Simulation summary

ordered BiTe0.5Se2.5 in R-3m by r²SCAN+rVV10 -> magnetic moment per atom 0.0 μB/atom
NiGe in P213 by r2SCAN -> magnetic moment per atom 0.0 μB/atom
maldonite (BiAu2) by r2SCAN -> magnetic moment per atom 0.0 μB/atom
NiAuO5N in Pbca by r²SCAN+rVV10 -> magnetic moment per atom 0.0 μB/atom
SnGeSi2 in P-1 by r2SCAN -> magnetic moment per atom 0.0 μB/atom
Mo3AlO6 in Pna21 by r2SCAN -> magnetic moment per atom 0.0 μB/atom
ZrCaP2 in R-3m by r2SCAN -> magnetic moment per atom 0.0 μB/atom
Ge2SiS6 in Ccce by r²SCAN+rVV10 -> magnetic moment per atom 0.0 μB/atom
NiP2O6 in C2/c by r2SCAN -> magnetic moment per atom 0.0 μB/atom
ZnCr2Ge in Cmcm by r2SCAN -> magnetic moment per atom 0.0 μB/atom
MgAl2TiO6 in Pna21 by r2SCAN -> magnetic moment per atom 0.0 μB/atom
AlYSr2O5 in P21/c by r2SCAN -> magnetic moment per atom 0.0 μB/atom
BaCrRuH7 in P42/mmc by r2SCAN -> magnetic moment per atom 0.3 μB/atom
RhAg2SiSe5 in P21 by r²SCAN+rVV10 -> magnetic moment per atom 0.0 μB/atom
Ca2Si3S in P-3m1 by r2SCAN -> magnetic moment per atom 0.0 μB/atom
GaBiO2 in Pna21 by r²SCAN+rVV10 -> magnetic moment per atom 0.0 μB/atom